Computed values

Q: What does r2SCAN+rVV10 give for tetragonal TaO2(110) on top of orthorhombic K2PtS2(011)?
A: The shortest nearest-neighbour distance across the interface is 2.46 Å and the interface dipole is 1.70 eV.

Q: What does r2SCAN+rVV10 give for cubic GaN(110) on top of orthorhombic Ba3P4(100)?
A: The shortest nearest-neighbour distance across the interface is 1.81 Å.